First-principles data

Cl on O's site next to a vacancy of Al in alpha-Al2O3 in R-3c (charge +1, spin 1/2, about C1 symmetry, nucleus: Al with 6 O at 1.80 to 1.98 Å, 1.92 Å from the atom with the most spin) was studied in DD-PBE0 on HSE06 geometries (remark: the ground state is unsure; the sign means little, as η is near 1), where its quadrupole coupling eQVzz/h of ²⁷Al equals 5.57 MHz.

Al_Si–C_Si in β-silicon nitride (charge 0, spin 1/2, about C1 symmetry, nucleus: Al with 4 N at 1.81 to 1.93 Å, part of the defect, 3.33 Å from the atom with the most spin) was studied in hybrid DFT (HSE06), where its quadrupole coupling eQVzz/h of ²⁷Al equals 5.63 MHz, its field-gradient asymmetry η equals 0.53, its net spin on the atom (in its Voronoi cell) equals -0.001 electrons and its net p spin on the atom (in its PAW sphere) equals -0.001 electrons.

Within DD-PBE0 on HSE06 geometries, N_i in wurtzite aluminum nitride (charge -2, spin 1/2, about Cs symmetry, nucleus: Al with 5 N at 1.90 to 1.99 Å, 1.9 Å from the atom with the most spin, mean of 2 alike) (remark: this charge is never the stable one) is found to have a quadrupole coupling eQVzz/h of ²⁷Al of 7.18 MHz and a net spin on the atom (in its Voronoi cell) of -0.002 electrons.

Al on Ti's site next to a vacancy of O in rutile TiO2 in P42/mnm (charge 0, spin 1/2, about C1 symmetry, nucleus: Al with 5 O at 1.76 to 1.95 Å, part of the defect, 2.87 Å from the atom with the most spin) was studied in hybrid DFT (HSE06), where its quadrupole coupling eQVzz/h of ²⁷Al equals -9.23 MHz, its field-gradient asymmetry η equals 0.09, its net spin on the atom (in its Voronoi cell) equals 0.003 electrons, its net s spin on the atom (in its PAW sphere) equals 0.002 electrons and its net d spin on the atom (in its PAW sphere) equals 0.001 electrons.